Simulation summary

Task: estimate the revPBE result for F4LiV (space group I41/a, no. 88) (ferromagnetic (001) planes stacked antiferromagnetically) (remark: doubtful: it relaxed to a cell whose proportions differ from the given one's by over 8%).
Answer: computed Eg 1.4 eV